Calculated properties

gas-phase dissociation GeMe3(O2CH) → GeMe3 + O2CH by r²SCAN-D4//ωB97X-D3(BJ) (remark: not checked against measurements) → bond cleavage energy at 0 K 4.21 eV
InCl(AsH3) → InCl + AsH3 (gas phase) by PBE0-D3(BJ)//ωB97X-D3(BJ) (remark: not checked against measurements) → bond cleavage energy at 0 K 0.18 eV
the gas-phase dissociation Ti(iPr)(OMe)3 → Ti(iPr)(OMe)2 + OCH3 by B2GP-PLYP-D3(BJ)//ωB97X-D3(BJ) (remark: not checked against measurements) → bond cleavage energy at 0 K 4.63 eV
gas-phase dissociation Et2O → CH3CH2OCH2CH2 + H, parent molecule: diethyl ether by ωB97M-V//ωB97X-D3(BJ) (remark: not checked against measurements) → bond cleavage energy at 0 K 4.32 eV
gas-phase dissociation Rh(NMe2) → Rh + NMe2 by B2GP-PLYP-D3(BJ)//ωB97X-D3(BJ) (remark: not checked against measurements; a ground state's spin is unsure; an atom's spin-orbit lowering may be too small) → bond cleavage energy at 0 K 2.20 eV
gas-phase dissociation Cu(nacnac)(NH3) → Cu(nacnac) + NH3, nacnac: N,N'-dimethyl-2,4-pentanediiminato by B2GP-PLYP-D3(BJ)//ωB97X-D3(BJ) (remark: not checked against measurements) → bond cleavage energy at 0 K 0.72 eV
gas-phase dissociation Si(iBu)F2 → SiF2 + iBu by PBE0-D3(BJ)//ωB97X-D3(BJ) (remark: not checked against measurements) → bond cleavage energy at 0 K 1.79 eV
the gas-phase dissociation MoMe(CO) → Mo(CO) + CH3 by PBE0-D3(BJ)//ωB97X-D3(BJ) (remark: not checked against measurements) → bond cleavage energy at 0 K 2.54 eV